Computed values

- hexagonal gallium(III) nitride, complex of a Ga vacancy and Sn at the Ga position, charge -1, spin 1/2, about C1 symmetry, nucleus: Ga with 4 N at 1.92 to 1.96 Å, 1.92 Å from the atom with the most spin, the higher in isotropic coupling's size of 2 such: DD-PBE0 on HSE06 geometries (remark: the isotropic part lacks core polarization) ⁶⁹Ga isotropic hyperfine coupling -101 MHz, dipolar hyperfine coupling T(⁶⁹Ga) (A∥ = A$_{iso}$ + 2T) 1.10 MHz